Computed values

Calculations on monoclinic LaSe₂F (Pm) with r²SCAN+rVV10 yield a bandgap pressure coefficient αP of -76.7 meV/GPa, a calculated volumetric deformation potential of the energy gap of 2.83 eV, a calculated dE_g^dir/d ln V of 2.83 eV and a modulus of hydrostatic compression of 36.9 GPa. Calculations on hexagonal magnesium iridium gallium silicide (Mg₄Ir₂GaSi) (P6̄m2) with r²SCAN yield a position of the reflectivity dip of 660 nm and a R_min at the reflectivity dip of 48 %. Calculations on CaNi5 (Imma) with r²SCAN yield a volume magnetization μ0M of 0.37 T and a spin polarization of the density of states at the Fermi level of -69 %. With r²SCAN, we obtain for tetragonal strontium lanthanum boride (SrLaB₁₂) (P4/mmm) a B0 of 168 GPa. With r²SCAN, we obtain for monoclinic Y₆GeSi₂S₃ (C2/m) an EFG tensor eigenvalue Vzz for Ge of -1.36 ×10²¹ V/m², an asymmetry parameter η of the Ge EFG tensor of 0.44, a magnitude of the Ge quadrupole coupling constant of 6.46 MHz, a highest Ge NQR frequency of 1.06 MHz, an EFG tensor eigenvalue Vzz for Si of -0.47 ×10²¹ V/m² and an asymmetry parameter η of the Si EFG tensor of 0.10. Calculations on trigonal KCoIO₆ (P312) with r²SCAN yield a hull distance of 15 meV per atom, a cohesion energy of 3.57 eV/atom, a mass per unit volume of 4.11 g/cm^3 and a heat of formation with spin-orbit effects included of -0.909 eV/atom. Calculations on the 119Sn Mössbauer resonance in tetragonal Hf₄Ru₅Sn intermetallic (P4/mmm) with r²SCAN yield a Sn isomer shift relative to CaSnO₃ or SnO₂ of 1.24 mm/s, a Sn Mössbauer ΔEQ of 0.65 mm/s, an EFG tensor eigenvalue Vzz for Sn of -7.86 ×10²¹ V/m² and an asymmetry parameter η of the Sn EFG tensor of 0.00. With r²SCAN, we obtain for monoclinic BaTe₃O₇ (P2₁/c) a shear modulus of 19.7 GPa, a Young's modulus E of 50.4 GPa, a Poisson ratio (ν) of 0.28, a mass per unit volume of 5.73 g/cm^3, a modulus of hydrostatic compression of 36.6 GPa and a Ranganathan–Ostoja-Starzewski anisotropy index of 0.61. Calculations on triclinic C₇H₁₉Cl₂CuN₃ (P1̄) with HSE yield a calculated minimum direct band gap of 3.40 eV. With r²SCAN, we obtain for trigonal lanthanum scandium sulfide (LaSc₂S₃) (P3̄m1) a stiffness matrix element C11 of 155 GPa, a stiffness matrix element C12 of 52.0 GPa, a stiffness matrix element C13 of 76.7 GPa, a stiffness matrix element C33 of 141 GPa, a stiffness matrix element C44 of 78.3 GPa and a stiffness matrix element C14 of 28.1 GPa. With r²SCAN, we obtain for SrIr4In6 (I-42m) a real part of the dielectric constant at a wavelength of 633 nm of 1.3 and an optical dielectric constant (imaginary part, 633 nm) of 12. With r²SCAN+U, we obtain for Ni2MnO2(BO3) (Pbam) a hull distance of 0.0 meV per atom and a mass per unit volume of 5.17 g/cm^3.